At the RPBE level, S-substituted Cu site at the metastable Al-terminal θ-CuAl2(001)–N-terminal WC-type TaN(0001) coincidence-lattice interface (A = 1.08 nm² per solute, coincidence lattice of 3:15 surface meshes, azimuthal rotation 15°, TaN strained by 0.1% and -3.7%) (remark: not checked against measurements; an idealized interface, with no sites tried inside the TaN; the clean interface may be only metastable; a lower structure may exist; the solute relaxes over 1 Å off that site) shows a segregation energy from its most stable form, off the lattice sites beside an empty Cu site, in bulk CuAl2 (negative if bound) (most stable site) of -1.43 eV.